Calculated properties

DFT (PBEsol) predicts that a (0001) film of MnPt2Ni9 (about 12 Å thick ({111} on the underlying cubic axes)) has a N(E) within ~0.2 eV of E_F of 1.388 states/eV per atom, a near-E_F spin polarization of -56.61 % and a highest spin moment of any atom of 3.391 Bohr magnetons.
HSE06+D3(BJ) predicts that neutral v_{Pt} (site 1 of 3) in triclinic V₂Pt₃Se₅Te₅ in P1, no. 1 (pure-element reservoirs, 30-atom supercell) (remark: doubtful: it includes the strain energy of another functional's geometry) has a defect formation energy of 2.66 eV.
DFT-LDA gives the (110) surface plane of tetragonal Ta₄NbW in P4/mmm, no. 123 (6.9 Å slab) (remark: doubtful: it includes the strain energy of another functional's geometry) a surface energy σ of 2.81 J/m².
HSE06 hybrid DFT predicts that the (100) surface plane of orthorhombic KHS in Cmcm, no. 63 (7.0 Å slab) has a conduction band minimum below the vacuum level of 1.11 eV.
vdW-DF-cx predicts that the (100) surface plane of D022 NbAl₃ (7.6 Å slab) has a N(E) within ~0.2 eV of E_F of 0.599 states/eV per atom.
HSE06 hybrid DFT gives the (111) surface of USn3 in Pm-3m (5.2 Å film) (remark: not the ground state; doubtful) a net magnetization of 0.76 Bohr magnetons per atom.
MACE-MPA-0 (machine-learned potential) predicts that trigonal Ir₃Co₅Ni₂ in P3m1, no. 156 has a Voigt–Reuss–Hill shear modulus of 111.6 GPa, an E_VRH of 291.6 GPa, a single-crystal elastic constant C11 of 459.8 GPa, a single-crystal elastic constant C12 of 204.1 GPa, a single-crystal elastic constant C13 of 141.7 GPa and a single-crystal elastic constant C33 of 388.5 GPa.
r2SCAN+SOC predicts that a neutral Ir-on-Cu antisite in Ir2CuZn5 in I4/mmm (32-atom cell) has a N(E) within ~0.4 eV of E_F of 0.327 states/eV per atom.
HSE06 hybrid DFT predicts that the (112̄0) surface plane of trigonal Mn₂Rh₃Sb in P3̄m1, no. 164 (8.7 Å slab) has a N(E) within ~0.2 eV of E_F of 0.311 states/eV per atom, a near-E_F spin polarization of -5.92 % and a highest spin moment of any atom of 4.432 Bohr magnetons.
DFT (PBEsol) predicts that a (010)-cut slab of Ba₂PtAuAl₄ (~8 Å thick, indexed on the ordered crystal's axes, outermost Al replaced by Sn) (remark: doubtful) has a N(E) within ~0.2 eV of E_F of 0.444 states/eV per atom.
HSE06 hybrid DFT gives the (101) surface plane of tetragonal Tl₂MnCl₂Br₄ in I4/mmm, no. 139 (17.1 Å slab) a computed energy band gap of 1.19 eV.
HSE03 predicts that the (100) surface plane of orthorhombic TlIn₄I₅ in Immm, no. 71 (9.6 Å slab) has an ionization energy of 5.27 eV.
r2SCAN+D3(BJ) predicts that a 2D form of trigonal Nb₂CSe₂ in P3̄m1, no. 164 (2-layer slab) has a nearest-neighbor distance averaged over all atoms of 2.391 Å, an out-of-plane distance between the outermost atoms of 14.94 Å and a mean layer spacing of 9.043 Å.
r2SCAN meta-GGA predicts that orthorhombic PtSnSe in Pca2₁, no. 29 has a hole effective mass m_h* harmonically averaged over directions of 0.396 m_e.
HSE06 hybrid DFT gives monoclinic La₄FeCuCo₂Ge₈ in Cm, no. 8 a computed energy band gap of 0.00 eV.
rev-vdW-DF2 predicts that Y_{La} (14-fold site) in rhombohedral La₃Ir₂ in R3̄, no. 148 (substituted fraction x = 1/18) (remark: doubtful: it includes the strain energy of another functional's geometry) has a substitution energy of -0.52 eV.
optPBE-vdW predicts that tetragonal TaRh₂Ni in P4/mmm, no. 123 has a N(E) within ~0.4 eV of E_F of 0.682 states/eV per atom.
r2SCAN+D3(BJ)-ATM gives Cu2Al in P-3m1 a computed energy band gap of 0.00 eV.
HSE03 gives Sb_{Ta} in trigonal TaSi₄C₅ in P3m1, no. 156 (substituted fraction x = 1/4) a N(E) within ~0.4 eV of E_F of 0.152 states/eV per atom.
WC gives fluorite-type PtGa2 in Fm-3m (remark: doubtful) a N(E) within ~0.4 eV of E_F of 0.371 states/eV per atom.
HSEsol predicts that RbAgHgSe2 in C2/m has a computed E_g (direct) of 0.756 eV.
HSE12s gives the (110) surface of Cs2ThH2S4 in P-1 (13.1 Å film) an ionization energy of 5.46 eV.
r2SCAN meta-GGA predicts that Zn_{Co} in tetragonal Fe₃Co₄Al in P4/mmm, no. 123 (substituted fraction x = 1/16) (remark: doubtful: it includes the strain energy of another functional's geometry) has a substitution energy of 0.99 eV.
EAM (force field) predicts that tetragonal Fe₃Co₄ in I4/mmm, no. 139 has a Voigt–Reuss–Hill shear modulus of 66.54 GPa, an E_VRH of 178.8 GPa, a single-crystal elastic constant C11 of 220.8 GPa, a single-crystal elastic constant C12 of 175.1 GPa, a single-crystal elastic constant C13 of 175.3 GPa and a single-crystal elastic constant C33 of 222.1 GPa.
r2SCAN meta-GGA predicts that Ba_{Sr} in rhombohedral Sr₃ScCrO₆ in R3̄c, no. 167 (16.7% Ba doping) (remark: not the ground state) has a computed widest band gap in the vicinity of the Fermi level of 2.333 eV and a computed ε(lowest unoccupied) − ε(highest occupied) of 2.333 eV.
DFT-LDA gives tetragonal BaYMn₄P₄ in P4/mmm, no. 123 a N(E) within ~0.4 eV of E_F of 0.653 states/eV per atom, a near-E_F spin polarization of -22.73 % and a highest spin moment of any atom of 1.733 Bohr magnetons.
SevenNet-0 (machine-learned potential) gives Ge_{As} (5-fold site) in orthorhombic Ba₂Ag₄SbAs₃ in C222, no. 21 (substituted fraction x = 1/9) a substitution energy of 0.47 eV.
SOGGA predicts that Al_{Sn} in triclinic Sn₂GeTe₄ in P1̄, no. 2 (substituted fraction x = 1/10) has a N(E) within ~0.4 eV of E_F of 0.386 states/eV per atom.
r2SCAN+D3(BJ) gives monoclinic HfSeTe in C2/m, no. 12 a lattice parameter a of 14.51 Å, a b lattice parameter of 3.871 Å and a cell parameter along the c axis of 6.682 Å.
r2SCAN meta-GGA predicts that neutral Mg_{Cd} (site 1 of 2) in trigonal MgCd₂Zn₃Se₆ in P3m1, no. 156 (supercell size: 36 atoms) has a computed widest band gap in the vicinity of the Fermi level of 1.561 eV and a computed ε(lowest unoccupied) − ε(highest occupied) of 1.561 eV.
r2SCAN meta-GGA gives the (100) surface plane of orthorhombic V₂WCr₃ in Cmmm, no. 65 (8.3 Å slab) a work function φ of 4.83 eV.
HISS gives the (100) surface plane of tetragonal Ba₄SbTe₂Br in I4/mmm, no. 139 (13.8 Å slab) a computed E_g (direct) of 1.450 eV.